First-principles data

ωB97M-V//ωB97X-D3(BJ) gives the gas-phase dissociation In(OMe)⁺ → In⁺ + OCH3 (remark: not checked against measurements) an energy change on dissociation at 0 K of 0.86 eV.

ωB97M-V//ωB97X-D3(BJ) predicts that the unimolecular decomposition PH₂(SH)⁻ → H⁻ + PH(SH) in vacuum (remark: not checked against measurements) has an energy change on dissociation at 0 K of 2.46 eV.

ωB97M-V//ωB97X-D3(BJ) gives the gas-phase dissociation PtMe2(cod)⁻ → PtMe(cod) + CH3⁻ (cod: 1,5-cyclooctadiene) (remark: not checked against measurements; more diffuse functions might bind the anion more; the ion is at best metastable; a dipole-bound anion wouldn't show in this basis) an energy change on dissociation at 0 K of 2.80 eV.

ωB97M-V//ωB97X-D3(BJ) gives the gas-phase dissociation MgCl(OtBu)⁻ → Mg(OtBu) + Cl⁻ (remark: not checked against measurements) an energy change on dissociation at 0 K of 1.95 eV.

ωB97M-V//ωB97X-D3(BJ) gives the gas-phase reaction CH₃CHFCH₃⁺ → CH₃CHFCH₂⁺ (rearranged) + H (parent molecule: 2-fluoropropane) (remark: not checked against measurements) an energy change on dissociation at 0 K of 0.32 eV.

ωB97M-V//ωB97X-D3(BJ) predicts that the gas-phase dissociation SbPhCl2⁺ → SbPhCl + Cl⁺ (remark: not checked against measurements) has an energy change on dissociation at 0 K of 7.35 eV.

ωB97M-V//ωB97X-D3(BJ) gives the gas-phase dissociation GaH2(NMe2)⁻ → GaH(NMe2)⁻ + H (remark: not checked against measurements; the ion is at best metastable) an energy change on dissociation at 0 K of 2.08 eV.

ωB97M-V//ωB97X-D3(BJ) predicts that the gas-phase dissociation InMe3(PH3)⁺ → InMe3 + PH3⁺ (remark: not checked against measurements) has an energy change on dissociation at 0 K of 2.50 eV.

ωB97M-V//ωB97X-D3(BJ) predicts that the gas-phase dissociation MoCl2Br3⁻ → MoClBr3⁻ + Cl (remark: not checked against measurements) has an energy change on dissociation at 0 K of 3.09 eV.

ωB97M-V//ωB97X-D3(BJ) predicts that the gas-phase dissociation Ir(C5Me5)(CO)⁺ → Ir(CO) + C5Me5⁺ (remark: not checked against measurements) has an energy change on dissociation at 0 K of 3.99 eV.

ωB97M-V//ωB97X-D3(BJ) predicts that the gas-phase dissociation WCl⁻ → W + Cl⁻ (remark: not checked against measurements; includes a large, rough spin-orbit shift; a ground state's spin is unsure) has an energy change on dissociation at 0 K of 2.38 eV.

ωB97M-V//ωB97X-D3(BJ) gives the gas-phase dissociation ZrF4(AsH3)⁻ → ZrF4⁻ + AsH3 (remark: not checked against measurements) an energy change on dissociation at 0 K of 0.06 eV.

ωB97M-V//ωB97X-D3(BJ) predicts that the gas-phase dissociation ZnCp2⁻ (rearranged) → ZnCp + Cp⁻ (remark: not checked against measurements) has an energy change on dissociation at 0 K of 1.15 eV.

ωB97M-V//ωB97X-D3(BJ) predicts that the gas-phase dissociation MgCpH⁻ → MgCp + H⁻ (remark: not checked against measurements; more diffuse functions might bind the anion more; the ion is at best metastable) has an energy change on dissociation at 0 K of 2.10 eV.

ωB97M-V//ωB97X-D3(BJ) gives the gas-phase unimolecular decomposition of the MoO₂ClBr cation to MoOClBr + O⁺ (remark: not checked against measurements) an energy change on dissociation at 0 K of 8.40 eV.

ωB97M-V//ωB97X-D3(BJ) predicts that gas-phase fragmentation of the GeH₂F⁻ anion to GeHF⁻ and atomic hydrogen (remark: not checked against measurements) has an energy change on dissociation at 0 K of 2.93 eV.